Computed values

Crystal, Symmetry, System, Functional, Remark, Result
In5Ga2PSb6, "Cm, no. 8", "neutral vacant Ga site (site 1 of 2), 42-atom supercell", PBEsol+D3, doubtful, net spin moment of the cell 0.923 μB
La-Pt-Ga compound La2Pt6Ga, "C2/m, no. 12", -, r2SCAN meta-GGA, -, mean distance from Pt to its 10 nearest neighbours 2.877 Å
MnB4 (manganese boride), "Pnnm, no. 58", "(010) surface, thickness t = 16.0 Å", HSE06 hybrid DFT, doubtful, magnetic moment 0.20 μB/atom
Sc2ZrN3 (scandium zirconium nitride), "P-3m1, no. 164", "(10-10) surface, thickness t = 13.8 Å", r2SCAN meta-GGA, -, density of states within about 0.2 eV of the Fermi level 0.169 states/eV per atom
Zn7Se6Te, "Imm2, no. 44", "neutral vacant Se site (site 3 of 3), relative to the pure elements, supercell of 28 atoms", DFT (PBEsol), -, formation energy 3.56 eV
ScTi4Rh5, P4/mmm, "(110) surface, 8.4 Å film", r2SCAN meta-GGA, -, mean distance to the nearest neighbour 2.575 Å; distance between the film's outermost nuclei 6.761 Å; shortest distance between two atoms 2.444 Å
ordered PtS0.25Se1.75, "P3m1, no. 156", "Rh on the Pt site (site 4 of 4), 1 out of 12", rVV10, -, substitution energy -0.26 eV
BaO (barium oxide), "P42/mnm, no. 136", "Y on the Ba site, 1 out of 16", PET-OMat-S (machine-learned potential), -, substitution energy -2.10 eV